We ran HSE06 on the (010) facet of In₂SnMoO₈ [No. 65] (10.4 Å thick film) and found that its computed bandgap is 2.3 eV.
We ran r2SCAN on NbW3 [Fm-3m] and found that its formation enthalpy is -0.1 eV/atom.
We ran r2SCAN+rVV10 on the Cuᵢ[0] defect in Ba₃NiSb₂O₉ [No. 164] (supercell size: 30 atoms, reference: pure elements) (remark: doubtful: it includes the strain energy of another functional's geometry) and found that its defect formation enthalpy ΔH_f is 3.4 eV.
We ran SevenNet-0 (machine-learned potential) on HfGeO4 [P4/nbm] and found that its polycrystalline shear modulus in the Voigt-Reuss-Hill approximation is 70.13 GPa, its modulus of elasticity (Hill average) is 191.5 GPa, its c11 is 342.4 GPa, its c12 is 206.3 GPa, its c13 is 146.4 GPa and its c33 is 451.7 GPa.
When the (110) surface of V2CrCo [P4/mmm] (4.1 Å film) is calculated with r2SCAN (remark: doubtful), the average nearest-neighbor distance is 2.392 angstrom, the slab thickness between the outermost nuclei is 2.196 angstrom and the minimum nearest-neighbour distance is 2.367 angstrom.
When the In_Zn defect in Zr₂Cu₂Zn [No. 127] (site fraction 1/6) is calculated with PET-OMat-S (machine-learned potential), the energy of substitution is -0.5 eV.
When CuSbTe [Pnma] is calculated with HSE06 (remark: doubtful: it includes the strain energy of another functional's geometry), the formation enthalpy is -0.1 eV/atom.
When the (100) facet of SrCuGe [No. 109] (8.6 Å thick film) is calculated with optB88-vdW, the work function φ is 3.3 eV.
We ran LDA on Sn₂TiTe₅Se [No. 8] and found that its D(E) averaged from about 0.4 eV below to about 0.4 eV above E_F is 0.698 states/eV per atom.
When a 2D slab of CoI₃ [No. 12] (2-layer) is calculated with rVV10, the valence band maximum below the vacuum level is 5.5 eV.
We ran LDA on the Mn_Co defect in Ca₂CoC₂N₂ [No. 15] (site fraction 1/4) and found that its D(E) averaged from about 0.4 eV below to about 0.4 eV above E_F is 0.259 states/eV per atom, its total spin moment m_s of the cell is 0.000 μB and its largest atomic spin magnetic moment is 0.000 μB.
We ran LDA on the (100) facet of TbAgTe₂ [No. 113] (6.9 Å thick film) (remark: not the ground state) and found that its net magnetization is 1.5 Bohr magnetons per atom.